rutile TiO2, (101) film clamped to the lattice of WO2, space group P1 by PBEsol (remark: not checked against measurements) → min. optical phonon freq. at Γ (24 atoms/cell, no NAC) 68 cm⁻¹, maximum zone-center optical frequency ω_max for the 24-atom cell excluding LO-TO splitting 762 cm⁻¹
perovskite-type SrTiO₃ in which barium replaces 3 of the strontium atoms in 4 formula units, lowest arrangement found, (110) film at +2% biaxial strain, space group Pm by PBEsol (remark: not checked against measurements; for one orientation of the dopants) → min. optical phonon freq. at Γ (20 atoms/cell, no NAC) 86 cm⁻¹, maximum zone-center optical frequency ω_max for the 20-atom cell excluding LO-TO splitting 770 cm⁻¹
In-doped anatase TiO₂ with 1 In on the Ti sublattice and 1 H at interstitial sites per 8 f.u., energetically most favorable arrangement found, stress-free monoclinic cell (Cm) by PBEsol (remark: not checked against measurements) → min. optical phonon freq. at Γ (25 atoms/cell, no NAC) 57 cm⁻¹, maximum zone-center optical frequency ω_max for the 25-atom cell excluding LO-TO splitting 3280 cm⁻¹
SrSnO₃ perovskite, epitaxial (110) film, in-plane biaxial strain of -2%, orthorhombic Pnma by PBEsol (remark: not checked against measurements) → min. optical phonon freq. at Γ (20 atoms/cell, no NAC) 98 cm⁻¹, maximum zone-center optical frequency ω_max for the 20-atom cell excluding LO-TO splitting 736 cm⁻¹
rutile-type TiO₂ with 2 Ge substituted for Ti per 8 formula units, single stress-free SQS cell, P1 by PBEsol (remark: not checked against measurements) → min. optical phonon freq. at Γ (24 atoms/cell, no NAC) 43 cm⁻¹, maximum zone-center optical frequency ω_max for the 24-atom cell excluding LO-TO splitting 802 cm⁻¹
Ruddlesden-Popper-type Sr₂HfO₄, epitaxial (001) film, +2% in-plane biaxial strain, P42/ncm symmetry by PBEsol (remark: not checked against measurements) → min. optical phonon freq. at Γ (28 atoms/cell, no NAC) 57 cm⁻¹, maximum zone-center optical frequency ω_max for the 28-atom cell excluding LO-TO splitting 752 cm⁻¹
perovskite SrHfO₃ with 1 Ga and 1 Nb both substituting for Hf per 8 formula units, lowest-energy config. found, stress = 0, SG P-1 by PBEsol (remark: not checked against measurements) → min. optical phonon freq. at Γ (40 atoms/cell, no NAC) 68 cm⁻¹, maximum zone-center optical frequency ω_max for the 40-atom cell excluding LO-TO splitting 822 cm⁻¹
Ruddlesden-Popper Sr2TiO4 with 1 K for Sr and 1 Ta for Ti in 4 formula units, lowest arrangement found, stress-free, space group Pmm2 by PBEsol (remark: not checked against measurements) → min. optical phonon freq. at Γ (28 atoms/cell, no NAC) 49 cm⁻¹, maximum zone-center optical frequency ω_max for the 28-atom cell excluding LO-TO splitting 886 cm⁻¹
anatase TiO2 with 1 Be for Ti and 1 interstitial Be in 8 formula units, lowest arrangement found, stress-free, space group P1 by PBEsol (remark: not checked against measurements) → min. optical phonon freq. at Γ (25 atoms/cell, no NAC) 72 cm⁻¹, maximum zone-center optical frequency ω_max for the 25-atom cell excluding LO-TO splitting 1031 cm⁻¹
anatase-phase TiO₂/GeO₂ superlattice with (001) interfaces, alternating 2 and 2 cation layers, stress-free, space group P21/m by PBEsol (remark: not checked against measurements) → min. optical phonon freq. at Γ (24 atoms/cell, no NAC) 69 cm⁻¹, maximum zone-center optical frequency ω_max for the 24-atom cell excluding LO-TO splitting 812 cm⁻¹
rutile TiO2 with 4 Al for Ti and 4 Ta for Ti in 8 formula units, lowest arrangement found, stress-free, space group P-421m by PBEsol (remark: not checked against measurements) → min. optical phonon freq. at Γ (24 atoms/cell, no NAC) 57 cm⁻¹, maximum zone-center optical frequency ω_max for the 24-atom cell excluding LO-TO splitting 872 cm⁻¹
Y/F co-doped SrHfO₃ perovskite (1 Y replacing Hf and 1 F replacing O per 8 f.u.), lowest in energy of the arrangements tried, cell shape and volume relaxed, space group P1 by PBEsol (remark: not checked against measurements) → min. optical phonon freq. at Γ (40 atoms/cell, no NAC) 61 cm⁻¹, maximum zone-center optical frequency ω_max for the 40-atom cell excluding LO-TO splitting 795 cm⁻¹